DFT results

We ran ωB97M-V//ωB97X-D3(BJ) on gaseous SbH(NH2) (name: amidohydridoantimony) (remark: not checked against measurements) and found that its adiabatic electron affinity is 1.04 eV.
When the GeCl3⁻ + Br dissociation channel of electron attachment to an isolated GeCl3Br molecule is calculated with PBE0-D3(BJ)//ωB97X-D3(BJ) (remark: not checked against measurements), the thermochemical threshold energy at 0 K is -0.59 eV.
When gaseous BiH (name: bismuth monohydride) is calculated with PBE0-D3(BJ)//ωB97X-D3(BJ), the adiabatic ionization energy is 8.13 eV.
We ran ωB97X-D3(BJ) on gaseous TiCl3(OtBu) (name: (tert-butoxo)trichlorotitanium) and found that its Ti-Cl distance (center to ligand) is 2.188 Å, its Ti-O distance is 1.705 Å, its smallest Cl-Ti-Cl angle is 110 degrees, its largest Cl-Ti-Cl angle is 111 degrees, its smallest Cl-Ti-O angle is 108 degrees and its largest Cl-Ti-O angle is 109 degrees.
We ran HSE06 on r²SCAN geometries on an O atom (bonded to 3 In and 1 Zn; 2.51 Å from the defect) at interstitial H (charge -1; as H on metal; nearest metals Zn at 1.6 Å, In at 2.1 Å, In at 2.9 Å, In at 3.0 Å and In at 3.1 Å) in amorphous phase of In-Ga-Zn-O with 4:2:3 cation stoichiometry (remark: such values missed their lab check; a learned potential made the glass; usually not the lowest form at this charge) and found that its quadrupole coupling C_Q of ¹⁷O is -3.82 MHz.
We ran optB88-vdW//rev-vdW-DF2 on CHCCC on Al-terminated θ-CuAl2(001) (remark: the same calculation in rev-vdW-DF2 missed its lab check) and found that its formation energy (against CH4(g) and H2(g)) is 5.94 eV.
We ran ωB97M-V//ωB97X-D3(BJ) on the gas-phase fragmentation of RuF2(CO)2⁺ to F⁺ and neutral RuF(CO)2 (remark: not checked against measurements) and found that its dissociation energy at 0 K is 11.84 eV.
We ran LAK on r²SCAN geometries on a Ga atom (bonded to 4 O; 3.03 Å from the defect) at interstitial H (charge -1; as H on metal; nearest metals In at 1.8 Å, In at 2.0 Å, Ga at 3.0 Å, Ga at 3.0 Å and In at 3.1 Å) in InGaZnO4 (amorphous) (remark: such values missed their lab check; a learned potential made the glass; usually not the lowest form at this charge; includes a lasting rearrangement of the glass) and found that its quadrupole coupling C_Q of ⁷¹Ga is 16.3 MHz.
When the gas-phase dissociative electron attachment e⁻ + BCl3(py) → BCl2(py)⁻ + Cl (py: pyridine) is calculated with r²SCAN-D4//ωB97X-D3(BJ) (remark: not checked against measurements), the thermochemical threshold energy at 0 K is 2.77 eV.
When the gas-phase reaction Si(CH3)3(N(C(CH3)(NCH(CH3)2))(CH(CH3)2)) → Si(CH3)3(N(C(CH3)(NH))(CH(CH3)2)) + CH3CHCH2 is calculated with r²SCAN-D4//PBE0-D3(BJ) (remark: not checked against measurements; a species has a lower, rearranged form), the reaction enthalpy at 298 K is 76.7 kJ/mol.
We ran transition-state theory on optB88-vdW//r²SCAN+rVV10 on the reaction [C4H10O3P]H* + HfCl4 → [C4H10O3P]HfCl3* + HCl at a full inhibitor layer of butylphosphonic acid (bound by BuPO3H2 → PC4H10O3* + ½ H2; 5.7 per nm²), less one molecule per cell, on clean Ru(0001) (1.57 nm² cell, gas at 10 Pa) (remark: not checked against measurements; from a constrained structure, not a true saddle; the reference layer relaxed to a lower form; the top may be a constrained point on the way into the layer; with estimated vibrations) and found that its log10 of the rate constant of the reaction from the adsorbed state in s⁻¹ (250 °C) is -5.5.
We ran r²SCAN ΔSCF on the N(Si) defect in diamond cubic Si (Fd-3m) (charge -1, atom: Si with 3 Si at 2.32 to 2.33 Å, 3.1 Å from the defect) (remark: such values missed their lab check; one k-point can split like atoms by about 0.3 eV; the frozen core may make Si's shifts 10 to 20% too large) and found that its core-level Si 2p binding-energy shift (relative to the perfect crystal) is -1.36 eV, its initial-state part of the Si 2p shift (relative to the perfect crystal) is -1.05 eV and its final-state (screening) part of the Si 2p shift (relative to the perfect crystal) is -0.31 eV.